Simulation summary

MgCoMo4O8 [F-43m, No. 216], temperature: 300 | Boltzmann equation in r2SCAN+U | mean width of the phonons, as a share of their frequency, at 300 K by the Boltzmann equation in r2SCAN+U: 0.60 % | share of the lattice thermal conductivity that is tunnelling between modes at 300 K by the Boltzmann equation in r2SCAN+U: 1.00 %
LiFe2Rh3O8 [P4_332, No. 212], temperature: 300, grain: 50 | Boltzmann equation in r2SCAN+U | mean width of the phonons, as a share of their frequency, at 300 K by the Boltzmann equation in r2SCAN+U: 1.15 % | share of the lattice thermal conductivity that is tunnelling between modes at 300 K by the Boltzmann equation in r2SCAN+U: 1.77 %
layered LiCrO2 [R-3m], temperature: 300, grain: 20 | Boltzmann equation in r2SCAN+U | mean width of the phonons, as a share of their frequency, at 300 K by the Boltzmann equation in r2SCAN+U: 2.38 % | share of the lattice thermal conductivity that is tunnelling between modes at 300 K by the Boltzmann equation in r2SCAN+U: 1.57 %
CoCr(BO3)2 [R-3, No. 148], temperature: 300 | Boltzmann equation in r2SCAN+U | mean width of the phonons, as a share of their frequency, at 300 K by the Boltzmann equation in r2SCAN+U: 0.61 % | share of the lattice thermal conductivity that is tunnelling between modes at 300 K by the Boltzmann equation in r2SCAN+U: 0.64 %
Ni2GeO4 [Fd-3m], temperature: 300 | Boltzmann equation in r2SCAN+U | mean width of the phonons, as a share of their frequency, at 300 K by the Boltzmann equation in r2SCAN+U: 0.93 % | share of the lattice thermal conductivity that is tunnelling between modes at 300 K by the Boltzmann equation in r2SCAN+U: 1.62 %
KTl3Cu4O4 [C2, No. 5], temperature: 300 | Boltzmann equation in r2SCAN+U | mean width of the phonons, as a share of their frequency, at 300 K by the Boltzmann equation in r2SCAN+U: 8.05 %
Ag2NiMnO4 [P2/m, No. 10], temperature: 300 | Boltzmann equation in r2SCAN+U | mean width of the phonons, as a share of their frequency, at 300 K by the Boltzmann equation in r2SCAN+U: 0.85 % | share of the lattice thermal conductivity that is tunnelling between modes at 300 K by the Boltzmann equation in r2SCAN+U: 0.80 %
Mg4NiO5 [P63/mmc], temperature: 300 | Boltzmann equation in r2SCAN+U | mean width of the phonons, as a share of their frequency, at 300 K by the Boltzmann equation in r2SCAN+U: 0.92 % | share of the lattice thermal conductivity that is tunnelling between modes at 300 K by the Boltzmann equation in r2SCAN+U: 5.07 %